r2SCAN meta-GGA predicts that the (110) facet of L12 LaSn3 (Pm-3m, no. 221) (outermost layer LaSn, subsurface 2 Sn and, on the other side, outermost layer 2 Sn, subsurface LaSn) has a mean surface energy of 0.64 J/m² and a mean tensile surface stress averaged over directions of 0.6 N/m.
DD-RSH-CAM gives Cu_i in diamond-cubic Ge (Fd-3m, no. 227) a transition level above valence band (+1/0) of 0.69 eV and a transition level below conduction band (+1/0) of 0.00 eV. In experiments on Ge (Fd-3m), the defect level above the valence band is 0.23 eV (for Cu, interstitial Cu, deep donor, level H3, p-type, DLTS) and the defect level above the valence band is 0.23 eV (single crystal, for Cu, interstitial, deep donor, DLTS).
r2SCAN meta-GGA predicts that the (100) facet of LaIr2 (Fd-3m, no. 227) (outermost layer a half layer of La, subsurface 2 Ir) has a work function of 3.40 eV.
PBE0 gives F_O-N_O in HfSiO4 (I4_1/amd, no. 141) (remark: the host may rearrange around F_O–N_O(-2); the host may rearrange around F_O(-1)) a binding energy (positive if they attract) (F_O(-1) + N_O(-1) → F_O–N_O(-2)) of -0.19 eV.
r2SCAN+U predicts that the (100) surface of SrTi4O8 (P-1) (ending in 2 O over 2 Ti and, on the other side, ending in 2 O over SrTi2) has a mean surface energy of 0.95 J/m² and a mean tensile surface stress averaged over directions of 0.2 N/m.
r2SCAN+rVV10 predicts that V_La⁰ in antiperovskite La3AlN (La-rich limit) has a unrelaxed formation energy of 3.40 eV.
r2SCAN with HSE06 band edges predicts that Mn_i in AgMnO4 (P2_1/c, no. 14) has a zero phonon line (electron capture at charge +2) of 0.88 eV, a relaxation energy (electron capture at charge +2) of 0.09 eV, an emission peak if radiative (electron capture at charge +2) of 0.79 eV and an emission width at 300 K (electron capture at charge +2) of 0.16 eV.
r2SCAN+rVV10 with HSE06 band edges gives Se_i in BaIn2Se4 (Fddd, no. 70) a zero phonon line (hole capture at charge -2) of 1.48 eV, a relaxation energy (hole capture at charge -2) of 0.46 eV, a mean phonon energy (hole capture at charge -2) of 14 meV, a lower bound on the Huang Rhys factor (hole capture at charge -2) of 31.9, a classical barrier to nonradiative capture (hole capture at charge -2) of 0.57 eV and an emission peak if radiative (hole capture at charge -2) of 1.02 eV.
r2SCAN+rVV10 predicts that the (001) facet of chalcopyrite GaSb0.5As0.5 (outermost layer a half layer of Ga, subsurface SbAs) has a surface energy of 0.96 J/m2.
r2SCAN meta-GGA gives a single gold impurity atom in Yb3Pd (Pnma, no. 62) (remark: it replaces Pd; with a chemical potential of -2.06 eV for the replaced atom) a heat of solution from its element of -2.22 eV.
r2SCAN meta-GGA predicts that the (001) facet of L10 FePd (outermost layer Pd, subsurface Fe) has a work function of 4.62 eV.
r2SCAN with HSE06 band edges predicts that O_F in K5Y2Si4O13F (P2_1/m, no. 11) (growth conditions most conducive to defect formation) (remark: further charges may be stable) has a formation energy with Fermi level at valence band top (charge 0) of 1.71 eV and a formation energy with Fermi level at valence band top (charge -1) of 3.36 eV.
r2SCAN+rVV10 predicts that the (001) facet of ZrSnF6 (P2/c, no. 13) (outermost layer F, subsurface F and F, from the bulk band edges) has an ionization energy of 7.92 eV.
r2SCAN+rVV10 predicts that the (-111) facet of C12H36AgBiI12N4 (P-1, no. 2) (outermost layer H (out of C2NH), subsurface a half layer of C2H6I2, H, H, HI, C2N (out of C2NH) and C, from the bulk band edges) has an ionization energy of 5.32 eV.
r2SCAN meta-GGA predicts that the (10-1) facet of alpha-Na3AlH6 (outermost layer H, subsurface H) has an outer atoms move out from slab middle (H) of -0.21 Å.
r2SCAN meta-GGA predicts that the (10-11) facet of SrPd3Al2 (P6/mmm, no. 191) (outermost layer Al, subsurface Pd) has a work function of 4.24 eV.